Simulation summary

HSE06 run on AlBNP (P3m1, #156), (11-20) slab, 6.3 Å thin film finished: ionization potential = 5.76 eV
HSE06 run on CaYAgAl (F-43m), (110) surface, 10.2 Å film (remark: doubtful: it includes the strain energy of another functional's geometry) finished: E_surf = 0.90 J/m2
HSE06 run on CuTiGe (I4/mmm), Bi substituting for Ge, 1 in 18 finished: density of states within about 0.4 eV of the Fermi energy = 0.277 states/eV per atom
PBEsol+DMFT run on chromium tetraboride (Pnnm, #58), (0 0 1) slab, 5.7 Å thin film finished: largest long-lived d-shell local moment in the paramagnetic state = 0.575 μ_B, instantaneous d-shell moment (maximum over sites) = 1.929 μ_B, quasiparticle mass enhancement = 1.371
LDA run on Cs2BaCd2O4 (C2/m, #12), (0 1 0) slab, 5.9 Å thin film finished: ionization potential = 3.48 eV
r2SCAN run on SrCaRhGa (R3m, #160), (11-20) slab, 8.5 Å thin film finished: E_surf = 0.75 J/m2
r2SCAN50 run on ordered Mg0.25Cd0.125Hg0.625S (I-42m, #121) finished: computed energy gap = 3.69 eV
PBEsol run on ScTiN (Pnma, #62), (1 0 0) slab, 8.0 Å thin film (remark: doubtful: the cells may differ in a second way, such as a distortion that only some of them made, so their differences needn't come from the stated change) finished: E_surf = 1.92 J/m2
PBEsol run on TaWCo4 (P-3m1), (10-10) surface, 4.0 Å film finished: avg. NN distance rNN = 2.362 Å, height difference between the highest and lowest nuclei in the film = 2.726 Å, shortest interatomic distance = 2.276 Å
r2SCAN run on Hf3Pd2NiGaAl2 (Amm2, #38), (0 1 0) slab, 12.2 Å thin film finished: E_surf = 2.15 J/m2
r2SCAN+SOC run on SrCa2Au3 (P4/mmm, #123), (1 1 0) slab, 7.7 Å thin film (remark: doubtful) finished: density of states within about 0.2 eV of the Fermi energy = 0.645 states/eV per atom
BEEF-vdW run on cubic potassium hexabromoiridate(IV), (1 1 1) slab, 5.9 Å thin film (remark: doubtful: it includes the strain energy of another functional's geometry) finished: E_surf = 0.13 J/m2
r2SCAN+SOC run on PdAgZn2 (Fm-3m), Cu substituting for Pd, 1 in 8 finished: substitution energy = 1.08 eV
revTPSS run on CsMgInAs2 (C2/m) (remark: doubtful: it includes the strain energy of another functional's geometry) finished: formation enthalpy = -0.53 eV atom⁻¹
PBEsol run on MnAu6Ag2 (C2/m, #12) finished: B0 = 154 GPa
PET-MAD-S 1.6+D3(BJ) (machine-learned potential) run on H6SeSBr2 (R3m, #160) (remark: doubtful: it relaxed to a cell whose proportions differ from the given one's by over 8%) finished: elastic stiffness coefficient c44 = 8.90 GPa, highest zone-center phonon frequency of the computed cell = 2217 cm-1, ΔH_mix relative to H3SBr (R3m) and H3SeBr (R3m) = 0.678 meV/atom, ν (Hill average) = 0.315
r2SCAN run on ZrNi2Si2 (I4/mmm, #139), substitutional Zn impurity at the Si site, sublattice concentration 1/10 finished: lattice parameter along the a axis = 3.758 Å, lattice constant c = 9.668 Å, avg. dopant–NN distance (5 neighbors) = 2.341 Å, volume change per atom = 0.684 %
PBEsol run on Y4Co4Ga (C2/m, #12), neutral missing Co atom (10-fold site), 27 atoms/cell finished: mean radial shift ⟨Δr⟩ of the defect's first neighbours (negative if inward) = 0.039 Å, greatest distance moved by any host atom = 0.199 Å
r2SCAN run on Hf3ZrTi2N6 (P1, #1), neutral missing Ti atom (site 1 of 2), 36 atoms/cell finished: mean radial shift ⟨Δr⟩ of the defect's first neighbours (negative if inward) = 0.090 Å, greatest distance moved by any host atom = 0.136 Å
MGGAC run on Mg4Cu2AuGe (C2/m) finished: computed energy gap = 0.00 eV
r2SCAN+SOC run on L12 TiIr3 finished: density of states within about 0.4 eV of the Fermi energy = 0.683 states/eV per atom
PET-OMAD-S (machine-learned potential) run on Rh3In (Pmmn), (100) surface, 9.0 Å film finished: E_surf = 1.56 J/m2
PBEsol run on TiNb3Ir4Co4 (Imm2) finished: formation enthalpy = -0.47 eV atom⁻¹
PBEsol+DMFT run on Hf4CrN5 (R-3m, #166), neutral missing N atom (site 1 of 3), 40 atoms/cell finished: largest long-lived d-shell local moment in the paramagnetic state = 2.302 μ_B, instantaneous d-shell moment (maximum over sites) = 2.669 μ_B
LDA run on pentaniobium trisilicide (P63/mcm, #193), substitutional Fe impurity at the Si site, sublattice concentration 1/12 finished: density of states within about 0.4 eV of the Fermi energy = 0.738 states/eV per atom
PBEsol run on FePt2Ni, (100) film, thickness: approx. 9 Å finished: work function φ = 5.08 eV
r2SCAN run on ScAsTe (P4/nmm, #129), (1 0 0) slab, 9.7 Å thin film finished: avg. NN distance rNN = 2.833 Å, height difference between the highest and lowest nuclei in the film = 8.175 Å, shortest interatomic distance = 2.673 Å
N12-SX run on Ag2Zn2TeO6 (C2/m, #12), (0 1 0) slab, 13.8 Å thin film finished: computed direct band gap = 2.313 eV
PBEsol run on Mn6FeCo (P4/mmm, #123), substitutional Cu impurity at the Co site, sublattice concentration 1/4 (remark: doubtful) finished: density of states within about 0.4 eV of the Fermi energy = 1.137 states/eV per atom, spin polarization near EF = 8.66 %, net spin magnetization integrated over the cell = 3.396 μ_B, largest on-site spin moment = 1.693 μ_B
HSE12+SOC run on Sr2ZnPAs, (100) film, about 14 Å thick (on the ordered crystal's own axes), with N for the outermost P finished: ionization potential = 3.08 eV
HSE06 run on InAl2PAs2 (P3m1), Si substituting for Al (site 4 of 4), 1 in 16 finished: computed largest gap near EF = 0.318 eV, computed HOMO-LUMO energy gap ΔEHL = 0.000 eV
PBEsol run on Tl2HSBr, (100) film, slab thickness of about 12 Å, indexed in the ordered cell, Tl atoms nearest the surface replaced with K finished: CBM depth below vacuum = 2.68 eV